With r2SCAN meta-GGA, we obtain for Ga1 Mn1 Pt5 (space group P4/mmm) a max. atomic moment of 4.04 μB, a saturation magnetisation μ_0M_s of 0.46 T, an unsigned degree of spin polarisation at E_F of 1 % and an energy gain of the FM state over the most stable alternative spin configuration of 8 meV per magnetic atom.